| Crystal | Symmetry | Case | Theory | Remark | Result |
|---|---|---|---|---|---|
| Zn₂AgF₅ | Cmcm, no. 63 | - | HSE | - | atomic volume 13.4 Å3/atom |
| YPdGa₂Al₄ | P4/mmm, no. 123 | - | MACE-MPA-0 (machine-learned potential) | - | atomic volume 18.5 Å3/atom |
| InAl₃As₂Sb₂ | P4̄m2, no. 115 | neutral As vacancy, 32-atom cell, from the pure elements | LDA | doubtful: it includes the strain energy of another functional's geometry | formation energy E_f 3.32 eV |
| (001)-oriented AuAg surface | Pmma, no. 51 | 5.0 Å film | LDA | - | electronic density of states near the Fermi level (within about 0.2 eV) 0.251 states/eV per atom |
| In₄AlP₃Sb₂ | Imm2, no. 44 | - | GW (G0W0@HSE06) | - | calculated bandgap 1.06 eV |
| (100)-oriented Cs₂MnF₂Cl₄ surface | I4/mmm, no. 139 | 6.9 Å film | GGA-PBEsol | - | magnetic moment per atom 0.33 Bohr magnetons per atom |
| FeCoSb₄ | P2/m, no. 10 | - | GGA-PBEsol | - | magnetic moment per atom 0.06 Bohr magnetons per atom |
| BaInAlTe₄ | P4/nbm, no. 125 | - | r²SCAN | - | formation energy per atom -1.03 eV/atom |
| Y6C2N | C2/m | neutral C vacancy, 36-atom cell, from the pure elements | LDA | doubtful: it includes the strain energy of another functional's geometry | formation energy E_f 1.46 eV |
| (110)-oriented Mg₅AgIn₄ surface | P4/mmm, no. 123 | 6.9 Å film | GGA-PBEsol | - | E_surf 0.74 J/m^2 |
| (112̄0)-oriented MgRh₄Zn₃ surface | R3̄m, no. 166 | 8.5 Å film | GGA-PBEsol | doubtful | electronic density of states near the Fermi level (within about 0.2 eV) 1.030 states/eV per atom |
| CaCu₄P₂ | P4₂/mnm, no. 136 | - | BLYP | doubtful: it includes the strain energy of another functional's geometry | formation energy per atom -0.38 eV/atom |
| (010)-oriented Sr₃Au₄Al₂ surface | C2/m, no. 12 | 9.1 Å film | r2SCAN+rVV10 | - | electronic density of states near the Fermi level (within about 0.2 eV) 0.506 states/eV per atom |
| Sn₃Si₄ | C2/m, no. 12 | neutral Sn vacancy (site 3 of 3), 42-atom cell, Sn-rich | HSE | doubtful: it includes the strain energy of another functional's geometry | formation energy E_f 4.06 eV |
| YMn₆Ge₆ | P6/mmm, no. 191 | substitutional As on the Ge site (site 2 of 3), 16.7% As | PBEsol+SOC | - | electronic density of states near the Fermi level (within about 0.4 eV) 0.567 states/eV per atom; total spin moment m_s of the cell 11.87 μB; maximum site-projected spin moment 2.098 μB; largest orbital moment magnitude on any atom 0.025 μB |
| (101̄0)-oriented Co₂Ga₂Ge surface | P3̄m1, no. 164 | 10.2 Å film | HISS+SOC | doubtful: it includes the strain energy of another functional's geometry | E_surf 1.87 J/m^2 |